Calculated properties

Crystal & Symmetry & Method & Shear modulus [GPa] & Young's modulus [GPa] \\
\hline
Ag1 Hg2 In1 S4 & Cm, No. 8 & DFT-r2SCAN & 14 & 39 \\